Simulation summary

DFT-r2SCAN run on Ti12O23(O2) (space group Cm) finished: calculated energy gap = 2.8 eV
DFT-HSE06 run on KInSb₂ (space group P4₂/mnm) finished: calculated energy gap = 0.9 eV
HSE06+D3 run on W3MoSe8 (space group P-6m2) finished: calculated energy gap = 1.2 eV
HSE06+D3 run on LiMgInTe₃ (space group C222₁) finished: calculated energy gap = 2.6 eV
DFT-r2SCAN run on CaZr₃N₄ (space group Pm3̄m) finished: calculated energy gap = 0.0 eV
DFT-HSE06 run on TlGa₃F₁₂ (space group R3̄m) finished: calculated energy gap = 5.8 eV
DFT-HSE06 run on RbTl₃Ca₈CoTa₉NbSbO₃₉ (space group P1) finished: calculated energy gap = 3.1 eV
DFT-HSE06 run on Sr₁₂Ga₈Al₆O₃₂Te (space group I4̄) finished: calculated energy gap = 2.4 eV
r2SCAN+rVV10 run on CsAgTeS₃ (space group P2₁/c) finished: calculated energy gap = 2.1 eV [measured: CsAgTeS3 (β-KAgTeS3 type): band gap = 2.4 eV]
r2SCAN+rVV10 run on RbWO₃ (space group Pm3̄m) finished: calculated energy gap = 0.0 eV
DFT-HSE06 run on BeCN₂ (space group P1̄) finished: calculated energy gap = 3.8 eV
r2SCAN+rVV10 run on Cd₂Sb₂AsI (space group C2/c) finished: calculated energy gap = 0.8 eV
r2SCAN+rVV10 run on vanadium(II) selenide (VSe) (space group P6₃/mmc), non-spin-polarized finished: calculated energy gap = 0.0 eV
DD-r2SCANH with spin-orbit coupling run on SrLuCuS₃ (space group Cmcm) finished: calculated energy gap = 2.6 eV
DFT-r2SCAN run on MgZrZn₄ (space group F4̄3m) finished: calculated energy gap = 0.0 eV
DFT-HSE06 run on PbLu₅Y₆O₁₈ (space group Pm) finished: calculated energy gap = 1.7 eV
DFT-HSE06 run on RbHoO2 (space group R-3m) (remark: 4f levels left out) finished: calculated energy gap = 5.1 eV
DFT-r2SCAN run on TiTaC (space group R3̄m) finished: calculated energy gap = 0.0 eV
DFT-HSE06 run on cesium ditungstate (Cs₂W₂O₇) (space group P2₁/c) finished: calculated energy gap = 4.0 eV
r2SCAN+rVV10 run on NaBa4Sb3 (space group Pnma) finished: calculated energy gap = 0.7 eV
DFT-r2SCAN run on Ti2Mo2Mn (space group R-3m) finished: calculated energy gap = 0.0 eV
DFT-HSE06 run on Ca₃HgMo₄O₁₆ (space group P4̄) finished: calculated energy gap = 3.5 eV
DFT-HSE06 run on Al₂Ge₅O₁₃ (space group C2/c) finished: calculated energy gap = 4.9 eV
DD-r2SCANH with spin-orbit coupling run on Cs₃RbPtTe (space group Pmn2₁) finished: calculated energy gap = 3.0 eV
DFT-r2SCAN run on YPt2Cu7Au3 (space group Imm2) finished: calculated energy gap = 0.0 eV
DD-RSH-CAM with spin-orbit coupling run on Na₂HfGeO₅ (space group P4/nmm) finished: calculated energy gap = 8.1 eV
DFT-HSE06 run on MgBe₂(PO₄)₂ (space group C2/c) finished: calculated energy gap = 7.7 eV
DFT-HSE06 run on Be₄ThN₄ (space group P4/nbm) finished: calculated energy gap = 4.0 eV
r2SCAN+U run on RbNiIO6 (space group P312) finished: calculated energy gap = 2.0 eV
GW (G0W0@r2SCAN) run on NaAgF₄ (space group I4/mcm), start: r²SCAN finished: calculated energy gap = 5.1 eV
DFT-r2SCAN run on CsC₉ (space group P6/mmm) finished: calculated energy gap = 0.0 eV
r2SCAN+rVV10 run on CsBa2LaPt2Zn2C12 (space group P-3m1) finished: calculated energy gap = 0.0 eV